{"compound": "GeTe3", "space_group": "P4/mmm", "method": "SevenNet-0 (machine-learned potential)", "formation energy from the elements [eV atom⁻¹]": 0.0}
{"compound": "PdAu2Zn2", "space_group": "#166", "system": "at p = 6 GPa", "method": "SevenNet-0 (machine-learned potential)", "remark": "without LO-TO splitting", "ω_max(Γ) [1/cm]": 160}
{"compound": "Rh2Cu3", "space_group": "#139", "method": "r2SCAN", "average volume per atom [Å^3/atom]": 13}
{"compound": "HfTeSe", "space_group": "#12", "system": "+1.5% biaxial strain parallel to (100), zero out-of-plane strain", "method": "rVV10", "lowest zone-centre optic mode frequency (negative when imaginary) [1/cm]": 49.53}
{"compound": "TaAlIr3", "space_group": "#63", "method": "r2SCAN+SOC", "average volume per atom [Å^3/atom]": 15}
{"compound": "La2AgMg", "space_group": "#38", "method": "r2SCAN", "average volume per atom [Å^3/atom]": 29}
{"compound": "LiZn2AlO4", "space_group": "#121", "method": "PBEsol", "θD from elastic constants [K]": 492.1}
{"compound": "Al4NP3", "space_group": "#115", "system": "keeping the Ga4NP3 lattice", "method": "SG4", "calculated energy band gap [eV]": 0.9}